Simulation summary

When a substitutional Se impurity at the N site (Se<sub>N</sub>) in AlN (charge 0, spin 1/2, about Cs symmetry, nucleus: Al with 3 N at 1.88 to 1.89 Å, 1 Se at 2.36 Å and 2 Al at 2.62 to 2.64 Å, with the most spin) is calculated with PBEsol on HSE06 geometries (remark: rough, as it's sensitive to the k-mesh), the ²⁷Al quadrupolar coupling constant is 5.54 MHz. We ran PBEsol on HSE06 geometries on a complex of a substitutional Y impurity at the Al site and a substitutional Ga impurity at the Al site (Y<sub>Al</sub>–Ga<sub>Al</sub>) in alpha-Al<sub>2</sub>O<sub>3</sub> (space group R-3c, #167) (charge -1, spin 1/2, about C1 symmetry, nucleus: Al with 6 O at 1.70 to 2.05 Å, 3.82 Å from the atom with the most spin) (remark: this charge is never the stable one) and found that its ²⁷Al quadrupolar coupling constant is -13.1 MHz and its Voronoi spin population of the atom is 0.006 electrons.